We ran G0W0@ωB97X-D3(BJ)//ωB97X-D3(BJ) on gaseous GaMe(OH2) (name: aqua(methyl)gallium) and found that its electron binding energy of occupied level 1, numbered downward from the highest with degenerate levels taken together is 7.3 eV. We ran G0W0@ωB97X-D3(BJ)//ωB97X-D3(BJ) on gaseous WH2 (name: tungsten dihydride) (remark: not checked against measurements) and found that its electron binding energy of occupied level 1, numbered downward from the highest with degenerate levels taken together is 8.3 eV, its electron binding energy of occupied level 2, numbered downward from the highest with degenerate levels taken together is 8.5 eV, its electron binding energy of occupied level 3, numbered downward from the highest with degenerate levels taken together is 8.5 eV, its electron binding energy of occupied level 4, numbered downward from the highest with degenerate levels taken together is 10.6 eV, its electron binding energy of occupied level 5, numbered downward from the highest with degenerate levels taken together is 11.1 eV and its electron binding energy of occupied level 6, numbered downward from the highest with degenerate levels taken together is 11.5 eV. We ran G0W0@ωB97X-D3(BJ)//ωB97X-D3(BJ) on gaseous ZrBr (name: zirconium monobromide) (remark: not checked against measurements; a ground state's spin is unsure) and found that its electron binding energy of occupied level 1, numbered downward from the highest with degenerate levels taken together is 6.9 eV, its electron binding energy of occupied level 2, numbered downward from the highest with degenerate levels taken together is 7.0 eV, its electron binding energy of occupied level 3, numbered downward from the highest with degenerate levels taken together is 10.4 eV, its electron binding energy of occupied level 4, numbered downward from the highest with degenerate levels taken together is 11.1 eV, its electron binding energy of occupied level 5, numbered downward from the highest with degenerate levels taken together is 22.8 eV and its electron binding energy of occupied level 6, numbered downward from the highest with degenerate levels taken together is 35.6 eV. When gaseous CoCl2(NMe3) (name: dichloro(trimethylamine)cobalt) is calculated with G0W0@ωB97X-D3(BJ)//ωB97X-D3(BJ) (remark: not checked against measurements), the electron binding energy of occupied level 1, numbered downward from the highest with degenerate levels taken together is 9.7 eV, the electron binding energy of occupied level 2, numbered downward from the highest with degenerate levels taken together is 9.9 eV, the electron binding energy of occupied level 3, numbered downward from the highest with degenerate levels taken together is 10.2 eV, the electron binding energy of occupied level 4, numbered downward from the highest with degenerate levels taken together is 10.4 eV, the electron binding energy of occupied level 5, numbered downward from the highest with degenerate levels taken together is 10.5 eV and the electron binding energy of occupied level 6, numbered downward from the highest with degenerate levels taken together is 11.0 eV. We ran G0W0@ωB97X-D3(BJ)//ωB97X-D3(BJ) on gaseous Ru(CO)3(tBu-dad) (name: tricarbonyl(1,4-di-tert-butyl-1,4-diazabutadiene)ruthenium) (remark: not checked against measurements) and found that its electron binding energy of occupied level 1, numbered downward from the highest with degenerate levels taken together is 6.2 eV, its electron binding energy of occupied level 2, numbered downward from the highest with degenerate levels taken together is 8.3 eV, its electron binding energy of occupied level 3, numbered downward from the highest with degenerate levels taken together is 8.8 eV, its electron binding energy of occupied level 4, numbered downward from the highest with degenerate levels taken together is 9.1 eV, its electron binding energy of occupied level 5, numbered downward from the highest with degenerate levels taken together is 9.9 eV and its electron binding energy of occupied level 6, numbered downward from the highest with degenerate levels taken together is 11.1 eV. We ran G0W0@ωB97X-D3(BJ)//ωB97X-D3(BJ) on gaseous SiF3(dmae) (name: (2-dimethylaminoethoxy)trifluorosilane) and found that its electron binding energy of occupied level 1, numbered downward from the highest with degenerate levels taken together is 10.9 eV, its electron binding energy of occupied level 2, numbered downward from the highest with degenerate levels taken together is 11.5 eV, its electron binding energy of occupied level 3, numbered downward from the highest with degenerate levels taken together is 12.1 eV, its electron binding energy of occupied level 4, numbered downward from the highest with degenerate levels taken together is 13.8 eV, its electron binding energy of occupied level 5, numbered downward from the highest with degenerate levels taken together is 13.9 eV and its electron binding energy of occupied level 6, numbered downward from the highest with degenerate levels taken together is 13.9 eV. When gaseous MoCl4(OiPr) (name: tetrachloro(isopropoxo)molybdenum) is calculated with G0W0@ωB97X-D3(BJ)//ωB97X-D3(BJ) (remark: not checked against measurements), the electron binding energy of occupied level 1, numbered downward from the highest with degenerate levels taken together is 9.1 eV, the electron binding energy of occupied level 2, numbered downward from the highest with degenerate levels taken together is 10.4 eV, the electron binding energy of occupied level 3, numbered downward from the highest with degenerate levels taken together is 10.7 eV, the electron binding energy of occupied level 4, numbered downward from the highest with degenerate levels taken together is 11.0 eV, the electron binding energy of occupied level 5, numbered downward from the highest with degenerate levels taken together is 11.2 eV and the electron binding energy of occupied level 6, numbered downward from the highest with degenerate levels taken together is 11.3 eV. When gaseous SnMe3F (name: fluorotrimethyltin) is calculated with G0W0@ωB97X-D3(BJ)//ωB97X-D3(BJ), the electron binding energy of occupied level 1, numbered downward from the highest with degenerate levels taken together is 10.6 eV. We ran G0W0@ωB97X-D3(BJ)//ωB97X-D3(BJ) on gaseous AlFI2 (name: fluorodiiodoaluminium) and found that its electron binding energy of occupied level 1, numbered downward from the highest with degenerate levels taken together is 10.2 eV. When gaseous InClBr (name: bromochloroindium) is calculated with G0W0@ωB97X-D3(BJ)//ωB97X-D3(BJ) (remark: not checked against measurements), the electron binding energy of occupied level 1, numbered downward from the highest with degenerate levels taken together is 9.0 eV, the electron binding energy of occupied level 2, numbered downward from the highest with degenerate levels taken together is 10.9 eV, the electron binding energy of occupied level 3, numbered downward from the highest with degenerate levels taken together is 11.6 eV, the electron binding energy of occupied level 4, numbered downward from the highest with degenerate levels taken together is 11.8 eV, the electron binding energy of occupied level 5, numbered downward from the highest with degenerate levels taken together is 12.4 eV and the electron binding energy of occupied level 6, numbered downward from the highest with degenerate levels taken together is 13.9 eV. When gaseous MgH(OH) (name: hydrido(hydroxo)magnesium) is calculated with G0W0@ωB97X-D3(BJ)//ωB97X-D3(BJ), the electron binding energy of occupied level 1, numbered downward from the highest with degenerate levels taken together is 10.7 eV. We ran G0W0@ωB97X-D3(BJ)//ωB97X-D3(BJ) on gaseous RhI(CO)3 (name: tricarbonyliodorhodium) (remark: not checked against measurements) and found that its electron binding energy of occupied level 1, numbered downward from the highest with degenerate levels taken together is 8.8 eV, its electron binding energy of occupied level 2, numbered downward from the highest with degenerate levels taken together is 8.9 eV, its electron binding energy of occupied level 3, numbered downward from the highest with degenerate levels taken together is 9.1 eV, its electron binding energy of occupied level 4, numbered downward from the highest with degenerate levels taken together is 10.3 eV, its electron binding energy of occupied level 5, numbered downward from the highest with degenerate levels taken together is 10.4 eV and its electron binding energy of occupied level 6, numbered downward from the highest with degenerate levels taken together is 10.5 eV. When gaseous Sn(tBu)(NMe2) (name: (tert-butyl)(dimethylamido)tin) is calculated with G0W0@ωB97X-D3(BJ)//ωB97X-D3(BJ), the electron binding energy of occupied level 1, numbered downward from the highest with degenerate levels taken together is 7.7 eV. When gaseous GeHCl2 (name: dichlorogermyl radical) is calculated with G0W0@ωB97X-D3(BJ)//ωB97X-D3(BJ) (remark: not checked against measurements), the electron binding energy of occupied level 1, numbered downward from the highest with degenerate levels taken together is 9.5 eV, the electron binding energy of occupied level 2, numbered downward from the highest with degenerate levels taken together is 11.9 eV, the electron binding energy of occupied level 3, numbered downward from the highest with degenerate levels taken together is 12.2 eV, the electron binding energy of occupied level 4, numbered downward from the highest with degenerate levels taken together is 12.7 eV, the electron binding energy of occupied level 5, numbered downward from the highest with degenerate levels taken together is 13.1 eV and the electron binding energy of occupied level 6, numbered downward from the highest with degenerate levels taken together is 13.7 eV. When gaseous TeEt2 (name: diethyltellurium) is calculated with G0W0@ωB97X-D3(BJ)//ωB97X-D3(BJ), the electron binding energy of occupied level 1, numbered downward from the highest with degenerate levels taken together is 7.6 eV. When gaseous TaO(OH)2 (name: dihydroxooxotantalum) is calculated with G0W0@ωB97X-D3(BJ)//ωB97X-D3(BJ) (remark: not checked against measurements), the electron binding energy of occupied level 1, numbered downward from the highest with degenerate levels taken together is 8.2 eV, the electron binding energy of occupied level 2, numbered downward from the highest with degenerate levels taken together is 11.7 eV, the electron binding energy of occupied level 3, numbered downward from the highest with degenerate levels taken together is 11.8 eV, the electron binding energy of occupied level 4, numbered downward from the highest with degenerate levels taken together is 12.5 eV, the electron binding energy of occupied level 5, numbered downward from the highest with degenerate levels taken together is 12.8 eV and the electron binding energy of occupied level 6, numbered downward from the highest with degenerate levels taken together is 13.1 eV. When gaseous CoI3 (name: cobalt triiodide) is calculated with G0W0@ωB97X-D3(BJ)//ωB97X-D3(BJ) (remark: not checked against measurements), the electron binding energy of occupied level 1, numbered downward from the highest with degenerate levels taken together is 9.1 eV, the electron binding energy of occupied level 2, numbered downward from the highest with degenerate levels taken together is 9.7 eV, the electron binding energy of occupied level 3, numbered downward from the highest with degenerate levels taken together is 9.9 eV, the electron binding energy of occupied level 4, numbered downward from the highest with degenerate levels taken together is 10.1 eV, the electron binding energy of occupied level 5, numbered downward from the highest with degenerate levels taken together is 10.1 eV and the electron binding energy of occupied level 6, numbered downward from the highest with degenerate levels taken together is 10.3 eV. When gaseous MgClBr (name: bromochloromagnesium) is calculated with G0W0@ωB97X-D3(BJ)//ωB97X-D3(BJ), the electron binding energy of occupied level 1, numbered downward from the highest with degenerate levels taken together is 11.0 eV.